Sr vacancy in SrIn2S4 in Fddd (site 8b at 0.12 0.12 0.62) was studied in HSE06 (remark: further charges may be stable), where its trap level E_t − E_v (+2/0) equals 0.79 eV, its trap depth E_c − E_t (+2/0) equals 2.42 eV, its trap level E_t − E_v (0/−2) equals 1.24 eV and its trap depth E_c − E_t (0/−2) equals 1.98 eV. As vacancy in CuAu-ordered Ga2AsP in P-4m2 was studied in r²SCAN with HSE06 band edges, where its trap level E_t − E_v (+1/−1) equals 0.70 eV, its trap depth E_c − E_t (+1/−1) equals 1.20 eV, its trap level E_t − E_v (−1/−2) equals 1.81 eV, its trap depth E_c − E_t (−1/−2) equals 0.08 eV, its trap level E_t − E_v (−2/−3) equals 1.85 eV and its trap depth E_c − E_t (−2/−3) equals 0.05 eV. Within HSE06, C_N in NaLiB2N2H10 in P-1 (lattice site 2i, frac. coords [0.49, 0.22, 0.12]) is found to have a trap level E_t − E_v (+1/0) of 3.48 eV, a trap depth E_c − E_t (+1/0) of 2.09 eV, a trap level E_t − E_v (0/−1) of 3.69 eV and a trap depth E_c − E_t (0/−1) of 1.87 eV. Sm on Y's site in Y2ScInS6 in R3 (site 3a at 0 0 0.5) was studied in r²SCAN with HSE06 band edges (remark: 4f levels left out), where its trap level E_t − E_v (+2/0) equals 0.31 eV and its trap depth E_c − E_t (+2/0) equals 2.34 eV. Within DD-RSH-CAM, O_i in cadmium beryllium oxide Cd2BeO3 in Cmc21 is found to have a trap level E_t − E_v (+2/+1) of 0.36 eV, a trap depth E_c − E_t (+2/+1) of 2.74 eV, a trap level E_t − E_v (+1/0) of 1.32 eV and a trap depth E_c − E_t (+1/0) of 1.78 eV. The Co_i–In_Si complex in silicon-I was studied in r2SCAN (remark: at or just beyond a band edge in HSE06), where its trap level E_t − E_v (+1/0) equals -0.08 eV. Within r²SCAN with HSE06 band edges, W_Si in 3C-silicon carbide in F-43m is found to have a trap level E_t − E_v (+1/0) of 1.88 eV and a trap depth E_c − E_t (+1/0) of 0.35 eV. Measurements on SiC (4H, P63mc) find a defect level below the conduction band of 1.45 eV (for W, deep donor (+/0), approximate optical photoionization threshold, photo-induced absorption threshold). Al_Si in orthorhombic calcium silicon nitride (8c site (0.18, 0.23, 0.44)) was studied in HSE06 (remark: further charges may be stable), where its trap level E_t − E_v (0/−1) equals 0.44 eV and its trap depth E_c − E_t (0/−1) equals 4.30 eV. Hf vacancy in Hf3ZrO8 in P1 (site 1a at 0 0.5 0.44) was studied in r²SCAN with HSE06 band edges, where its trap level E_t − E_v (+1/0) equals 1.29 eV, its trap depth E_c − E_t (+1/0) equals 4.49 eV, its trap level E_t − E_v (0/−1) equals 1.36 eV, its trap depth E_c − E_t (0/−1) equals 4.42 eV, its trap level E_t − E_v (−1/−2) equals 1.66 eV and its trap depth E_c − E_t (−1/−2) equals 4.12 eV. Within r2SCAN, Al on Hf's site next to Y on Hf's site in HfO2 in Pca21 (remark: the host may rearrange around Al_Hf–Y_Hf(+1)) is found to have a trap level E_t − E_v (+1/0) of -0.07 eV. Within HSE06, Si_Al in ordered Ga0.2Al0.8Sb in Imm2 (4d position, fractional coordinates 0, 0.4, 0.0) (remark: further charges may be stable) is found to have a trap level E_t − E_v (+1/−1) of 1.49 eV and a trap depth E_c − E_t (+1/−1) of 0.11 eV. H_i in Ag2BiSbSe4 in Imma was studied in r²SCAN with HSE06 band edges, where its trap level E_t − E_v (+1/−1) equals 0.54 eV and its trap depth E_c − E_t (+1/−1) equals 0.12 eV. Interstitial Ta in Ta2O5 in Cm was studied in HSE06, where its trap level E_t − E_v (+5/+4) equals 3.65 eV, its trap depth E_c − E_t (+5/+4) equals 0.99 eV, its trap level E_t − E_v (+4/+3) equals 3.67 eV, its trap depth E_c − E_t (+4/+3) equals 0.97 eV, its trap level E_t − E_v (+3/+1) equals 4.11 eV and its trap depth E_c − E_t (+3/+1) equals 0.53 eV. C_Sb in ordered In0.75Al0.25Sb in P-43m was studied in r²SCAN+rVV10 with HSE06 band edges, where its trap level E_t − E_v (0/−1) equals 0.03 eV and its trap depth E_c − E_t (0/−1) equals 0.81 eV. P_Si in SrHfSi3O9 in P-6c2 was studied in HSE06, where its trap level E_t − E_v (+1/−1) equals 5.13 eV and its trap depth E_c − E_t (+1/−1) equals 1.42 eV. Within HSE06, V_O in perovskite calcium titanate in Pnma (4c site (0.48, 0.25, 0.58)) (remark: further charges may be stable; By its imaginary polar vibration the perfect crystal would distort at 0 K, and these numbers are for the undistorted form) is found to have a trap level E_t − E_v (+2/+1) of 3.92 eV, a trap depth E_c − E_t (+2/+1) of 0.00 eV, a trap level E_t − E_v (+1/0) of 3.92 eV and a trap depth E_c − E_t (+1/0) of 0.00 eV. Within PBE0, the Zn_Al–Si_Al complex in α-alumina is found to have a trap level E_t − E_v (+2/+1) of 0.61 eV, a trap level E_t − E_v (+1/0) of 0.91 eV and a trap level E_t − E_v (0/−2) of 7.76 eV. Mg_Hf in ordered Hf0.5Zr0.5O2 in Pc (long-range-ordered alloy) was studied in PBE0, where its trap level E_t − E_v (−1/−2) equals 1.46 eV. Li_Sr in SrAgSF in P4/nmm was studied in HSE06 (remark: The perfect crystal gains by a distortion that a defect or a carrier set off in another calculation, so it is probably unstable at 0 K, and these numbers are for the undistorted form), where its trap level E_t − E_v (0/−1) equals 0.05 eV and its trap depth E_c − E_t (0/−1) equals 2.27 eV. Se_As in potassium aluminum arsenide K3Al2As3 in P21/m (at (0.67, 0.25, 0.26) on a 2e lattice site) was studied in r²SCAN+rVV10 with HSE06 band edges, where its trap level E_t − E_v (+1/−1) equals 1.64 eV and its trap depth E_c − E_t (+1/−1) equals 0.45 eV. N_Sb in half-Heusler DyPtSb was studied in r²SCAN with HSE06 band edges (remark: 4f levels left out), where its trap level E_t − E_v (0/−1) equals 0.20 eV and its trap depth E_c − E_t (0/−1) equals 0.58 eV. Within r²SCAN with HSE06 band edges, N on Se's site in AgCuAl2Se4 in I-42m (remark: further charges may be stable) is found to have a trap level E_t − E_v (0/−1) of 0.49 eV and a trap depth E_c − E_t (0/−1) of 1.25 eV. V_O in ν-samarium borate (lattice site 2i, frac. coords [0.03, 0.03, 0.77]) was studied in DD-RSH-CAM (remark: further charges may be stable; 4f levels left out), where its trap level E_t − E_v (+2/0) equals 5.42 eV, its trap depth E_c − E_t (+2/0) equals 3.39 eV, its trap level E_t − E_v (0/−1) equals 7.04 eV, its trap depth E_c − E_t (0/−1) equals 1.77 eV, its trap level E_t − E_v (−1/−2) equals 7.15 eV and its trap depth E_c − E_t (−1/−2) equals 1.66 eV. V_O in Al11O15N in P1 (at (0.5, 1.0, 0.25), Wyckoff 1a) was studied in DD-RSH-CAM (remark: further charges may be stable), where its trap level E_t − E_v (+2/+1) equals 3.77 eV, its trap depth E_c − E_t (+2/+1) equals 3.98 eV, its trap level E_t − E_v (+1/0) equals 4.21 eV and its trap depth E_c − E_t (+1/0) equals 3.54 eV. Within HSE06, Si_i in BaSi(PO4)2 in C2/m (remark: further charges may be stable) is found to have a trap level E_t − E_v (+4/+2) of 2.61 eV, a trap depth E_c − E_t (+4/+2) of 4.79 eV, a trap level E_t − E_v (+2/0) of 3.59 eV, a trap depth E_c − E_t (+2/0) of 3.80 eV, a trap level E_t − E_v (0/−2) of 5.68 eV and a trap depth E_c − E_t (0/−2) of 1.72 eV. Ba_K in K3Cd2SbO6 in C2/m (Wyckoff position 4g (0, 0.32, 0)) was studied in r²SCAN with HSE06 band edges, where its trap level E_t − E_v (+1/0) equals 3.28 eV and its trap depth E_c − E_t (+1/0) equals 0.05 eV. Interstitial Ta in rhombohedral Sb2Te3 in R-3m was studied in r²SCAN+rVV10 with HSE06 band edges, where its trap level E_t − E_v (+3/+2) equals 0.08 eV and its trap depth E_c − E_t (+3/+2) equals 0.35 eV. Within HSE06, the N_O–C_Si complex in low quartz (silica) (remark: the host may rearrange around C_Si–N_O(+1)) is found to have a trap level E_t − E_v (+1/0) of 2.15 eV and a trap depth E_c − E_t (+1/0) of 5.63 eV. Within PBE0, the Zr_Al–Mg_Al complex in wurtzite aluminum nitride is found to have a trap level E_t − E_v (+1/0) of 0.59 eV and a trap level E_t − E_v (0/−1) of 5.43 eV. Sn_i in pyrochlore lutetium stannate was studied in HSE06 (remark: further charges may be stable), where its trap level E_t − E_v (+4/+2) equals 2.46 eV, its trap depth E_c − E_t (+4/+2) equals 1.96 eV, its trap level E_t − E_v (+2/+1) equals 3.84 eV, its trap depth E_c − E_t (+2/+1) equals 0.58 eV, its trap level E_t − E_v (+1/0) equals 4.20 eV and its trap depth E_c − E_t (+1/0) equals 0.22 eV. H_i in Mg2B24C in P-4n2 was studied in r²SCAN with HSE06 band edges, where its trap level E_t − E_v (+1/0) equals 2.35 eV, its trap depth E_c − E_t (+1/0) equals 1.04 eV, its trap level E_t − E_v (0/−1) equals 2.87 eV and its trap depth E_c − E_t (0/−1) equals 0.52 eV. Cu on Zn's site next to interstitial Zn in wurtzite ZnO in P63mc was studied in HSE06 (remark: Cu_Zn–Zn_i(+2) has rearranged away from the named sites), where its trap level E_t − E_v (+2/+1) equals 0.60 eV and its trap depth E_c − E_t (+2/+1) equals 1.93 eV.